First-principles data

HSE06 gives KFeSiO4 (space group P31c) a net moment of 0.00 μB/atom.

r2SCAN predicts that orthorhombic PrRhAl (space group #62) (remark: 4f moments left out) has a net moment of 0.00 μB/atom.

PBEsol predicts that V5Sn (space group Cmmm) has a net moment of 0.00 μB/atom.

HSE06 gives tetragonal Sr2TiSi2O8 (space group #100) a net moment of 0.00 μB/atom.

r2SCAN gives M-type LuTaO4 (space group #15) a net moment of 0.00 μB/atom.

r2SCAN predicts that hexagonal BaRh3Pb2 (space group #191) has a net moment of 0.00 μB/atom.

r2SCAN+rVV10 predicts that tetragonal Th5Ge4As (space group #87) has a net moment of 0.00 μB/atom.

HSE06+D3 gives In7GaSb24S48 (space group Cm) a net moment of 0.00 μB/atom.

r2SCAN+U gives triclinic Cu11V6O26 (space group #2) a net moment of 0.00 μB/atom.

B3LYP predicts that cubic PbTiO3 has a net moment of 0.00 μB/atom.

r2SCAN+rVV10 gives monoclinic AgCd2InSe2S2 (space group #8) a net moment of 0.00 μB/atom.

r2SCAN gives orthorhombic CaY2Ge4O12 (space group #67) a net moment of 0.00 μB/atom.

r2SCAN gives RbZnP (space group P63/mmc) a net moment of 0.00 μB/atom.

r2SCAN predicts that monoclinic BaS4O13 (space group #15) has a net moment of 0.00 μB/atom.

r2SCAN+rVV10 predicts that pyrite PtN2 has a net moment of 0.00 μB/atom.

r2SCAN gives monoclinic HgCd2S3 (space group #9) a net moment of 0.00 μB/atom.

r2SCAN+rVV10 predicts that tetragonal La4Pb2Bi (space group #122) (remark: the magnetic order is undecided) has a net moment of 0.12 μB/atom.

r2SCAN gives rhombohedral Ta3N (space group #166) a net moment of 0.00 μB/atom.

r2SCAN gives orthorhombic LiCuHfSe3 (space group #62) a net moment of 0.00 μB/atom.

r2SCAN predicts that tetragonal Ni7ZnP2 (space group #139) has a net moment of 0.00 μB/atom.

r2SCAN predicts that orthorhombic La3Mg4Si4 (space group #71) has a net moment of 0.00 μB/atom.

r2SCAN+rVV10 predicts that tetragonal AgHg2GaSe4 (space group #82) has a net moment of 0.00 μB/atom.

r2SCAN predicts that orthorhombic Pt5Zn2Si (space group #55) has a net moment of 0.00 μB/atom.

r2SCAN+rVV10 predicts that Bi3SbSe6 (space group P21/m) has a net moment of 0.00 μB/atom.

r2SCAN predicts that cubic V2WOs (space group #225) has a net moment of 0.00 μB/atom.

r2SCAN predicts that triclinic La7Ga16ZrO36 (space group #1) (remark: the magnetic order is undecided) has a net moment of 0.02 μB/atom.

r2SCAN+rVV10 predicts that cubic Ti3Zn2O (space group #213) (remark: the magnetic order is undecided) has a net moment of 0.24 μB/atom.

r2SCAN+rVV10 gives Sc5SbSe4 (space group Immm) a net moment of 0.00 μB/atom.

r2SCAN predicts that SrCaAu2 (space group Pmma) has a net moment of 0.00 μB/atom.

r2SCAN gives hexagonal Zr36Ge17BiN18 (space group #187) a net moment of 0.00 μB/atom.

r2SCAN gives Mn9Co8CuAl18 (space group C2/m) a net moment of 0.63 μB/atom.

HSE06+D3 gives rhombohedral ZnAlAsS (space group #160) a net moment of 0.00 μB/atom.